When tetragonal (P42/nmc) HfO2 with Li on 6.25% of the cation sites and compensating vacancies on 4.69% of the O sites (stress-free, one quasi-random Hf30Li2O61 cell) is calculated with hybrid DFT (HSE06) (remark: not checked against measurements; the tetragonal cell is distorted, and is tetragonal only on average), the shortest pseudocubic lattice parameter is 5.089 Å, the second-longest pseudocubic lattice parameter is 5.101 Å and the longest pseudocubic lattice parameter is 5.111 Å.
When Ir on Zr's site in monoclinic ZrO2 [P21/c] (charge +3, spin 2, about C1 symmetry, nucleus: Ir with 6 O at 1.86 to 2.00 Å, part of the defect and with the most spin) is calculated with PBEsol on HSE06 geometries (remark: transition-metal guests' couplings missed their lab check; not a gapped ground state in this method; much of the isotropic part may be the PAW potential's error; the PAW potential made test molecules' isotropic parts too large; the orbital term is left out, and may be large; the isotropic part lacks core polarization), the isotropic ¹⁹³Ir hyperfine coupling a is -34.5 MHz.